DFT results

compound; space group; case; method; result
Ga2AsP; P2/m; m/n superlattice, m = 1, n = 1; DFT (PBE); "mean separation ⟨d⟩ between phosphorus and its 4 closest neighbors 2.390 angstrom; mean separation ⟨d⟩ between arsenic and its 4 closest neighbors 2.465 angstrom"
Ga3SbPAs; Pm; m/n superlattice, m = 2, n = 2; DFT (PBEsol); "mean separation ⟨d⟩ between phosphorus and its 4 closest neighbors 2.391 angstrom; mean separation ⟨d⟩ between antimony and its 4 closest neighbors 2.602 angstrom"
In4AsPSb2; P222; m/n superlattice, m = 3, n = 3; DFT (PBEsol); mean separation ⟨d⟩ between phosphorus and its 4 closest neighbors 2.598 angstrom
In2GaAlAs2P2; Pmm2; m/n superlattice, m = 2, n = 2; DFT-LDA; mean separation ⟨d⟩ between phosphorus and its 4 closest neighbors 2.453 angstrom